Calculated properties

Compound & Space group & Case & Theory & Work function Φ [eV] \\
\hline
(11-20)-oriented Ti₂PBi surface & P6₃/mmc, no. 194 & 9.1 Å film & EV93 & 3.72 \\
Ta3Mo3C4 & P4mm & (110) surface, 8.8 Å film & r²SCAN & 3.88 \\
platinum germanide (Pt₈Ge) & I4/mmm, no. 139 & (0 0 1) facet, 4.0 Å film & SCAN+rVV10 & 5.82 \\
nickel tungsten phosphide (NiWP₂) & P6₃/mmc, no. 194 & (10-10) facet, 14.4 Å film & r²SCAN & 5.07 \\